| Formula | Symmetry | Method | Remark | Bulk over shear modulus | Longitudinal sound speed [km/s] | Transverse sound speed [km/s] | Mean sound speed [km/s] | Debye temperature [K] | Minimum lattice thermal conductivity [W/(m K)] |
|---|---|---|---|---|---|---|---|---|---|
| tetragonal Ga5 Rh1 Y1 | P4/mmm, No. 123 | r²SCAN | metallic, and in good metals electrons carry most of the heat | 1.83 | 4.82 | 2.71 | 3.02 | 343 | 0.83 |